Computed values

[DFT (PBEsol)] MgCd2WO6 (#146), at the lattice parameters of MgZn2WO6: calculated Eg (direct) = 2.892 eV
[DFT (r2SCAN)] Nb5Ag (#65), [100] axis strained uniaxially by -3%: lowest ω_opt(Γ) (< 0 if imaginary) = 102.7 cm-1
[DFT (r2SCAN)] TeSeO6 (#148), [0001] axis strained uniaxially by +2.4% (remark: without LO-TO splitting): highest-frequency Γ mode without LO–TO splitting = 775 cm-1
[HSEsol] Sc2ZrCo3 (#123): calculated bandgap = 0.00 eV
[DFT (r2SCAN)] MgCdO2 (#160), (0001) in-plane biaxial strain of +2.4%: strain perpendicular to the (0001) plane = -1.786 %
[DFT (PBEsol)] InAl2BN4 (P-42m): lowest ω_opt(Γ) (< 0 if imaginary) = 206.2 cm-1, lattice thermal conductivity (κxx + κyy + κzz)/3 at 300 K = 48.90 W/mK, in-plane (⊥ c) lattice thermal conductivity at 300 K = 51.49 W/mK, phonon thermal conductivity along the c-axis at 300 K = 43.72 W/mK, average κL at 300 K (isotopically pure) = 49.33 W/mK
[DFT (r2SCAN)] CdLaAg2 (#166) (remark: without LO-TO splitting): highest-frequency Γ mode without LO–TO splitting = 134 cm-1
[DFT (r2SCAN)] Cs2K3NaH4Cl2 (#5): V/N = 30.5 Å^3/atom
[DFT-LDA] Mg2HgZn2Te5 (#160): hole eff. mass (directional harmonic avg.) = 0.219 m₀
[DFT (r2SCAN)] Pt2Au (Immm): enthalpy of formation = 0.08 eV/atom
[DFT (PBEsol)] Ti2Rh2SbAs (P-4m2): enthalpy of formation = -0.86 eV/atom
[DFT (PBEsol)] GeSn10C (#156): enthalpy of formation = 0.32 eV/atom